DFT results

As2Ba2O8Pb in #166 was studied in DFT-PBEsol, where its volume equals 15.1 Å³/atom.
Within DFT-r2SCAN, the (112) facet of hafnium germanide Hf2Ge in #140 (remark: on (112), next to Hf) is found to have a barrier to splitting adsorbed H2O in r2SCAN of 0.24 eV, an energy of H2O's fragments side by side in r2SCAN of -3.49 eV and a transition-state energy for splitting H2O in r2SCAN of -0.993 eV.
Within DFT-r2SCAN, the (211) surface of Fe3Ni12Ge in Im-3m is found to have a surface energy of 2.45 J/m2.
Ag16BiF56Ga7Mg8 in #12 was studied in DFT-r2SCAN, where its net magnetic moment equals 0.00 μB/atom.
the barium aluminum antimonide Ba3AlSb3 in #64 (start: r²SCAN) was studied in G0W0 from r²SCAN, where its least direct gap by G0W0 from r2SCAN equals 1.22 eV and its excess of the least direct gap over the band gap by G0W0 from r2SCAN equals 0.00 eV.
Within r²SCAN+rVV10, As4Se8Si in #216 is found to have a volume of 25.0 Å³/atom.
Within DFT-r2SCAN, Ho4Zr3O12 in P-1 is found to have a volume of 13.1 Å³/atom.
Ba2O6SbTb in #225 was studied in DFT-r2SCAN, where its density equals 7.15 g/cm³ and its energy above competing phases equals -106 meV/atom.